{"formula": "amorphous Ag5Sb39Se56", "xc": "r²SCAN+rVV10", "remark": "a learned potential made the glass; its conductivities tend to be high", "κ_min (Cahill-Pohl, 300 K) [W m-1 K-1]": 0.26, "Cahill–Pohl κ_min in the high-temperature limit [W m-1 K-1]": 0.26, "compressional wave velocity [km/s]": 2.26, "shear sound velocity [km/s]": 1.15}
{"formula": "amorphous Sb40S36Te24", "xc": "r²SCAN+rVV10", "remark": "a learned potential made the glass", "electronic dielectric constant": 11.9, "total static dielectric constant": 32.6}